crystal  space group  theory  maximum thickness-shear-mode (TSM) coupling coefficient k² [%]  thin-film piezo coefficient e31f (max.) [C/m²]  maximum piezoelectric energy-harvesting figure of merit (FOM) [GPa]
BaSr3Ge2  Pmc21  r2SCAN  1.2  0.30  0.35